Calculations on tetragonal SiTaTi in #139 with GAM yield a density of states within about 0.2 eV of the Fermi level of 0.455 states/eV per atom.
Calculations on tetragonal ordered TaPdAl0.5In0.5 in #115 with DFT-HSE06 yield an elastic constant C33 of 238.1 GPa, an elastic constant C44 of 85.29 GPa, a Poisson's ratio (Hill average) of 0.305, a longitudinal speed of sound in a polycrystal of 4.970 km/s, a transverse speed of sound in a polycrystal of 2.632 km/s and an elastic Debye temperature of 329.2 K.
Calculations on hexagonal Ge4Rh6Y in #187 with DFT-PBEsol yield a formation energy of -0.78 eV per atom.
Calculations on monoclinic AlCa2CoO6 in #12 with DFT-PBEsol yield a magnetic moment of 0.20 μB per atom.
Calculations on CsLuTe2 in P63/mmc with CAM-B3LYP+SOC yield a volume of 39.3 Å³ per atom.
With DFT-HSE06, we obtain for rhombohedral ordered IrSbTe0.25S0.75 in #146 a volume of 19.3 Å³ per atom.
With DFT-r2SCAN, we obtain for Rb3RhClF5 in Cm a volume of 23.6 Å³ per atom.
With DFT-PBEsol, we obtain for BaSr2CaTe4 in P2/m a bulk modulus of 36 GPa.
With HSE12s, we obtain for cubic Mg2OSc6 in #225 (-3% biaxial strain in the (110) plane) a volume of 20.1 Å³ per atom.
With DFT (LDA), we obtain for a 2D sheet of ordered SnSe0.75Te0.25 (+0.75% biaxial strain in its plane) (remark: doubtful) an electron effective mass of 0.16 electron masses.
Calculations on monoclinic AgInO8S2 in #12 with DFT-PBEsol yield a formation energy of -1.33 eV per atom.
Calculations on IrCoSi4 in R-3m with DFT-r2SCAN yield a volume of 13.9 Å³ per atom.
With DFT-HSE06, we obtain for trigonal AlIn2N3 in #164 a computed band gap of 2.28 eV.
Calculations on tetragonal MnRuV4 in #123 with DFT-PBEsol yield a density of states within about 0.2 eV of the Fermi level of 0.639 states/eV per atom.
With GW (G₀W₀@PBEsol), we obtain for Mg2BiSbN4 in Pmn21 a computed band gap of 1.65 eV.
With DFT-HSE06, we obtain for TaTi5C4 in P3m1 a volume of 12.3 Å³ per atom.